Computed values

Calculations on RaPtH3 (space group I4/mmm) with r2SCAN+rVV10 yield a mass density of 9.76 g cm⁻³ and an E_coh of 3.57 eV atom⁻¹. Calculations on CoAsTe (space group P21/c) with r2SCAN+rVV10 yield a mass density of 7.94 g cm⁻³, an E_compound − E_competing phases of -3 meV/atom and an E_coh of 3.77 eV atom⁻¹. With r²SCAN, we obtain for orthorhombic LaGaO3 a mass density of 7.21 g cm⁻³, an E_compound − E_competing phases of -16 meV/atom and an E_coh of 6.02 eV atom⁻¹. When LaGaO3 (Pnma) is measured, the density is 7.208 g/cm³ (perovskite, from unit-cell volume). Calculations on scrutinyite (PbO2) with r²SCAN yield a mass density of 9.66 g cm⁻³, an E_compound − E_competing phases of -44 meV/atom and an E_coh of 3.80 eV atom⁻¹. Experiment gives it a density of 9.67 g/cm³ (α). Experiment gives PbO2 (P42/mnm) a cohesive energy of 970.7 kJ/mol, or 3.354 eV per atom (298 K). With r2SCAN+rVV10, we obtain for InSn4Sb7 (space group P3m1) a mass density of 6.84 g cm⁻³, an E_compound − E_competing phases of 36 meV/atom, an E_coh of 3.01 eV atom⁻¹ and a D(EF) of 0.31 per eV per atom. With r²SCAN, we obtain for CsSb2Se4 (space group C2/m) a mass density of 4.26 g cm⁻³, an E_compound − E_competing phases of 101 meV/atom and an E_coh of 2.78 eV atom⁻¹. With r2SCAN+rVV10, we obtain for KCa3GaAl2Ge3O14 (space group P1) a mass density of 3.74 g cm⁻³, an E_compound − E_competing phases of 64 meV/atom and an E_coh of 5.58 eV atom⁻¹. Calculations on YTh2H6 (space group P-62m) with r²SCAN yield a mass density of 8.47 g cm⁻³, an E_compound − E_competing phases of 214 meV/atom, an E_coh of 3.77 eV atom⁻¹ and a D(EF) of 0.39 per eV per atom. With r2SCAN+rVV10, we obtain for M′-type NdTaO4 a mass density of 8.21 g cm⁻³ and an E_compound − E_competing phases of -69 meV/atom. Calculations on LiYVWO6 (space group P42/n) with r2SCAN+U yield a mass density of 6.53 g cm⁻³ and an E_compound − E_competing phases of 64 meV/atom. With rev-vdW-DF2, we obtain for ZrMo4O14 (space group P-1) a mass density of 4.08 g cm⁻³. With r²SCAN, we obtain for BaGeO3 (space group P63cm) a mass density of 6.00 g cm⁻³, an E_compound − E_competing phases of 107 meV/atom and an E_coh of 5.28 eV atom⁻¹. In experiments on BaGeO3 (hexagonal), the density is 4.73 g/cm³. With r²SCAN, we obtain for SrMgO2 (space group Pnma) a mass density of 4.33 g cm⁻³, an E_compound − E_competing phases of 104 meV/atom and an E_coh of 5.17 eV atom⁻¹. With r²SCAN, we obtain for In3Se4 (space group C2/m) a mass density of 5.56 g cm⁻³, an E_compound − E_competing phases of 70 meV/atom and an E_coh of 3.09 eV atom⁻¹. Calculations on C3H5NS2 (space group P-1) with r2SCAN+rVV10 yield a mass density of 1.67 g cm⁻³, an E_compound − E_competing phases of 146 meV/atom and an E_coh of 4.24 eV atom⁻¹. Calculations on GaBi (space group Pbcm) with r2SCAN+rVV10 yield a mass density of 8.59 g cm⁻³, an E_coh of 2.76 eV atom⁻¹ and a D(EF) of 0.17 per eV per atom. With r2SCAN+rVV10, we obtain for LiAlGe6 (space group P-1) a mass density of 4.65 g cm⁻³, an E_compound − E_competing phases of 63 meV/atom and an E_coh of 3.79 eV atom⁻¹. Calculations on HfTaMo2C4 (space group R-3m) with r²SCAN yield a mass density of 11.30 g cm⁻³, an E_compound − E_competing phases of 149 meV/atom, an E_coh of 7.40 eV atom⁻¹ and a D(EF) of 0.30 per eV per atom. Calculations on Zn5SeS4 (space group I-4) with r²SCAN yield a mass density of 4.40 g cm⁻³, an E_compound − E_competing phases of 4 meV/atom and an E_coh of 3.12 eV atom⁻¹. With r²SCAN, we obtain for RhZnIn2 (space group P42/mnm) a mass density of 7.99 g cm⁻³, an E_compound − E_competing phases of 8 meV/atom, an E_coh of 3.31 eV atom⁻¹ and a D(EF) of 0.20 per eV per atom. With r2SCAN+U, we obtain for V4O9 (space group C2/c) a mass density of 4.42 g cm⁻³ and an E_compound − E_competing phases of 35 meV/atom. When V4O9 (orthorhombic, Pnma) is measured, the density is 3.77 g/cm³ (X-ray density). With r²SCAN, we obtain for Sc17CO6N10 (space group C2/m) a mass density of 4.38 g cm⁻³, an E_coh of 6.69 eV atom⁻¹ and a D(EF) of 0.174 per eV per atom. With rev-vdW-DF2, we obtain for Ba3BiC3H3TeIF6 (space group P3) a mass density of 5.03 g cm⁻³ and an E_compound − E_competing phases of 32 meV/atom. With r2SCAN+U, we obtain for Cu2ZnTi2Ta2O12 (space group P222) a mass density of 6.74 g cm⁻³ and an E_compound − E_competing phases of 27 meV/atom.